DFT results

## Mo4AlGeC2 (space group P-6m2, hexagonal)
DFT (LDA) results
remark: doubtful: it includes the strain energy of another functional's geometry
ΔHf: -0.17 eV/atom

## Ba7As3N2 (space group I4/mmm, tetragonal)
PET-MAD-S 1.6 (machine-learned potential) results
ΔHf: -1.04 eV/atom

## Co-Ga compound Co5Ga6 (space group Immm, orthorhombic)
DFT-r2SCAN results
ΔHf: -0.21 eV/atom

## CsCl-type yttrium monoantimonide
DFT-PBEsol results
ΔHf: -0.88 eV/atom
experimental value: YSb (NaCl type, Fm-3m): formation enthalpy = -50 kcal/mol

## Zr-In-Ga-Sn compound Zr8In4GaSn3 (space group I4/mmm, tetragonal)
LAK results
remark: doubtful: it includes the strain energy of another functional's geometry
ΔHf: -0.35 eV/atom

## CsNa2AsO4 (space group I-42m)
MACE-MPA-0+D3(BJ) (machine-learned potential) results
ΔHf: -1.89 eV/atom

## sodium monoxide (space group I41/amd, tetragonal)
DFT-r2SCAN results
ΔHf: -1.16 eV/atom
experimental value: Na2O (Fm-3m): formation enthalpy = -99 kcal/mol, or -1.43 eV/atom (298 K)

## CaYPTe (space group R3m, rhombohedral)
DFT-r2SCAN results
ΔHf: -1.80 eV/atom

## strontium rhodium phosphide SrRh4P3 (space group P4/mmm, tetragonal)
MS-PBEl results
ΔHf: -0.86 eV/atom

## Ti6Ge2Pt (space group P-62m, hexagonal)
PET-MAD-S 1.6 (machine-learned potential) results
ΔHf: -0.66 eV/atom

## cobalt platinum nickel silicide CoPt2Ni3Si6 (space group P4mm, tetragonal)
DFT (LDA) results
remark: doubtful: it includes the strain energy of another functional's geometry
ΔHf: -0.54 eV/atom

## Ba2Pt4Sn3Bi (space group P-4m2)
DFT (LDA) results
ΔHf: -0.78 eV/atom

## Co6NiTa2Sn2 (space group P3m1)
DFT-PBEsol results
ΔHf: -0.02 eV/atom

## TaWIrNi5 (space group Amm2)
DFT-r2SCAN results
ΔHf: -0.24 eV/atom

## B5N2Sb3 (space group Cm, monoclinic)
optPBE-vdW results
remark: doubtful: it includes the strain energy of another functional's geometry
ΔHf: 0.58 eV/atom

## copper cadmium tin sulphide (space group Ama2, orthorhombic)
MACE-MPA-0 (machine-learned potential) results
ΔHf: -0.34 eV/atom